First-principles data

At the DFT-HSE06 level, interstitial O near the interface of amorphous HfO2 on amorphous In2O3 (2.9 Å into the amorphous In2O3 from interface 2, bonded to 1 Hf + 2 In at charge +1, bonded to 4 In at charge -2) (remark: one site in one model; one charge is only metastable; the glass itself may hold the carrier; the defect moves or rebonds away from this site; not converged with the cell's size; this method missed its lab check; includes rebonding) shows a ΔQ between the relaxed geometries of charge states 0 and -2 of 29.4 amu^½ Å.